DFT results

compound	space group	system	theory	remark	result
RbGdTe4	P4/nbm	zirconium dopant on a gadolinium site, 1 in 4	HSE	doubtful	total spin moment per cell 21.5 μ_B; largest single-site spin moment (m_max) 6.912 μ_B
RuPdSi4	R-3m	neutral Ru-on-Pd antisite, 24-atom cell	r²SCAN	-	mean outward relaxation of the nearest neighbours around the defect -0.054 Å; largest displacement magnitude among host-lattice atoms 0.069 Å
HfZr2Fe	Cmc2_1	-	GGA-PBEsol	-	ΔEf -0.16 eV atom⁻¹
BiIn3Se6	P21/m	(010) surface, 6.2 Å film	r2SCAN+rVV10	-	calculated energy gap 0.73 eV
ZrPS(100) slab	P4/nmm	5.3 Å film	r2SCAN+SOC	-	E_surf 1.18 J m⁻²
Ti2InS	R3m	neutral indium vacancy defect, 28-atom cell	TM	-	mean density of states in a window of roughly ±0.4 eV centred on EF 0.809 states/eV per atom
Zn8S3O2SeTe2	Pmm2	-	LAK	doubtful: it includes the strain energy of another functional's geometry	ΔEf -0.93 eV atom⁻¹
Al6BP7	R3m	Se substituting for P (site 4 of 7), 1 in 21	r2SCAN+D3(BJ)	-	ΔE_sub 0.76 eV
Sr2AlNbO6	I4/m	arsenic dopant on an oxygen site (site 1 of 2), 1 in 24	r²SCAN	doubtful	total spin moment per cell 1 μ_B; largest single-site spin moment (m_max) 0.355 μ_B
NbRuAu	Cmcm	neutral niobium vacancy defect, 36-atom cell, from the pure elements	r²SCAN	-	formation energy E_f 2.72 eV
Mg2ScTaO6	R3	-	r2SCAN+rVV10	-	calculated maximum gap around the Fermi energy 4.923 eV; calculated E_gap (HOMO-LUMO) 4.923 eV
CuSnSbSe3	P21/m	(010) surface, 8.0 Å film	GGA-PBEsol	-	mean nearest-neighbour (NN) spacing 2.522 Å; extent of the slab's atomic coordinates along the surface normal 6.301 Å; minimum atomic pair distance r_min 2.341 Å